At the PBEsol ΔSCF on HSE06 geometries level, an N atom (bonded to 3 Ga at 1.81 to 1.88 Å; 3.0 Å from the defect's centre; 1.0 Å into the GaN from the interface at the N face (000-1) of GaN) at an N vacancy (charge +1; 3.3 Å into the GaN from the interface at the N face (000-1) of GaN) in a stack of Si3N4 on polar-face GaN (remark: atoms' shifts narrowly missed their lab check; one small model of the interface) shows a N 1s core-level shift relative to the mean binding energy inside defect-free GaN of -0.15 eV, a ΔE_init(N 1s) relative to the mean binding energy inside defect-free GaN of -0.03 eV and a N 1s core-level shift due to final-state screening, measured from the interior average of the GaN with the defect absent of -0.12 eV. At the HSE06 ΔSCF level, an N atom (bonded to 1 H at 1.03 Å and 3 Si at 1.84 to 1.87 Å; bonded to the added H; 1.1 Å into the 4H-SiC from the interface) at interstitial H (charge +1; 1.9 Å into the 4H-SiC from the interface) in a stack of (11-20) 4H-SiC with a nitrided SiO2 dielectric (remark: atoms' shifts narrowly missed their lab check; one small model of the interface) shows a N 1s BE shift vs. the same atom without the defect of 2.41 eV.